Calculations on an ordered monolayer of the amine C10H6F17N (R-NH2 → RNH2*, R = 1H,1H,2H,2H-perfluorodecyl) on pristine Cu(100) (molecules packed at 2.63 per nm², 1 to a cell) with rev-vdW-DF2 (remark: this kind of calculation missed its lab check; such tilts were far too large) yield a tail-group tilt (from surface normal) of 51 deg.
With LAK on r2SCAN+rVV10 geometries, we obtain for hexagonal 2H-MoTe2 (P63/mmc) with Te sites 1.56% occupied by As (4.1×10²⁰ dopants/cm³) (bulk layered compound, periodic impurities in the neutral charge state, lattice vectors from r2SCAN+rVV10 before doping, SOC off) (remark: not checked against measurements) an energy of the lowest minority-spin VBM-derived level relative to the undoped VBM of -0.299 eV, a lowest E_v sublevel spectral weight (minority spin) of 16 %, a dopant-induced shift ΔE of the second-lowest sublevel of the minority-spin valence-band edge of 0.142 eV and a spectral weight of the second-lowest minority-spin level derived from the valence-band edge of 81 %.
With r2SCAN+rVV10, we obtain for a single Cl adatom on Ag(100) (remark: not checked against measurements) an adatom binding energy relative to the free atom (negative = bound) of -3.465 eV.
With B3LYP-D4/C-PCM, we obtain for the earliest intermediate in the water-mediated cleavage of the Si-Ge bond joining Si(GeH3)(OH)2 to GeH3 (a SiGe cluster model) in water (4 further explicit waters, in pure water, associative path; at this point: adduct) a r(Si–Ge_leaving) of 2.520 angstrom.
With HSE06 on r2SCAN geometries, we obtain for an In atom (neighbours O at 2.09, 2.11, 2.13, 2.21 and 2.32 Å; nearest metal In at 2.99 Å; 1.93 Å from the defect) at an O vacancy with one H 3.3 Å away (charge 0; as H on metal; the missing O was bonded to 2 In, 1 Ga and 1 Zn; the metals nearest to the vacant site are In at 1.9 Å, In at 2.0 Å, In at 2.6 Å, In at 2.8 Å and Ga at 3.4 Å) in amorphous InGaZnO_x (In/Ga/Zn molar ratio 2/3/1) (remark: a learned potential made the glass; this form is never the stable one in HSE06) an atomic s spin population ρ_s in the PAW sphere of 0.031 electrons, a p-projected spin density integrated over the atomic PAW sphere of 0.036 electrons and a l = 2 spin population in the atom's PAW augmentation sphere of 0.011 electrons.
With PBEsol, we obtain for the band of the O-H stretch of weakly hydrogen-bonded OH bonded to Si (the higher in wavenumber of 2 such; one mode per cell) at the reacting site before the step Mg-O-H* + Hf(NMe2)4 → Mg-O-Hf(NMe2)3* + HNMe2 (earlier: MgCp2 binds at O-H and loses Cp as CpH, then H2O replaces the grafted group's Cp with OH, releasing CpH) on hydroxylated α-cristobalite SiO2(101) (single silanols, 4.9 OH/nm²) (1.6 nm² surface cell) (remark: not checked against measurements; other bonds also changed, which the equation doesn't show; rough, from few k-points) a sum of the two in-plane components of the infrared intensity per cell of 450 km/mol.
With rev-vdW-DF2, we obtain for a layer of atomic N on the ferromagnetic Co(0001) surface (N coverage of 4.2 atoms/nm²) (remark: this method missed its lab check on pure metals) an average N adsorption energy referenced to gaseous NH3 less 3/2 H2, negative if exothermic of 0.36 eV.
Calculations on a single V atom adsorbed on TiN(111) with a complete O overlayer at the bulk-continuation N sites with RPBE (remark: the same calculation in r2SCAN+rVV10 missed its lab check on metal adatoms; functionals disagree on its spin; an idealized termination) yield an adatom binding energy relative to the free atom (negative = bound) of -3.785 eV.
With RPBE + harmonic transition-state theory on rescaled rev-vdW-DF2 geometries and vibrations, we obtain for penetration of atomic nitrogen into the silicon-terminated (10-12) surface of TaSi2 (4.9 N/nm² (5/cell), weakest-bound adatom, surface → subsurface (≤ 2.15 Å deep), most stable site of each, rest on the surface) (remark: not checked against measurements) a log₁₀(k/s⁻¹) at 200 °C of 2.6, a log₁₀(k/s⁻¹) at 300 °C of 4.4 and a log₁₀(k/s⁻¹) at 400 °C of 5.7.
Calculations on the (Ti(Mg)–F(O)) defect complex in MgO (magnesium oxide) (charge 0, spin 3/2, about Cs symmetry, nucleus: O with 5 Mg at 2.05 to 2.11 Å and 1 Ti at 2.23 Å, 2.23 Å from the atom with the most spin) with DD-PBE0 on HSE06 geometries yield an isotropic hyperfine parameter a for ¹⁷O of -1.69 MHz, an electron–nuclear dipolar coupling constant T for ¹⁷O (A∥ = A_iso + 2T) of 0.66 MHz, a ¹⁷O NQCC of -0.25 MHz and an integrated spin magnetization in the atom's Voronoi volume of 0.043 electrons.
Calculations on a V(Al) center in AlAs (aluminum arsenide) (total magnetization (μB): 3 for q = 0, 2 for q = -1) with r2SCAN (remark: the spin is unsure; this method missed its lab check) yield a trap level E_t − E_v (0/-) of 0.56 eV and a trap depth E_c − E_t (0/-) of 1.25 eV.
With HSE06 on r2SCAN geometries, we obtain for an H atom (neighbours Zn at 1.69 Å (which has 4 O), In at 1.78 Å (4 O); nearest O at 2.60 and 2.62 Å) at an O vacancy holding one H (charge 0; as H on metal; the missing O was bonded to 2 In, 1 Ga and 1 Zn; nearest metals In at 2.1 Å, Zn at 2.2 Å, In at 2.3 Å, Ga at 3.2 Å and Ga at 3.4 Å) in amorphous InGaZnO4 (cooled at 270 K/ps) (remark: not checked against measurements; a learned potential made the glass; it may ionize in a larger cell; this form is never the stable one in HSE06) a ¹H a_iso of 45.1 MHz, a principal hyperfine parameter A_ii of ¹H (smallest in magnitude) of 43.1 MHz, a middle eigenvalue of the ¹H hyperfine matrix (ordered by magnitude) of 43.1 MHz and a ¹H A-tensor principal value (largest by absolute value) of 49.2 MHz.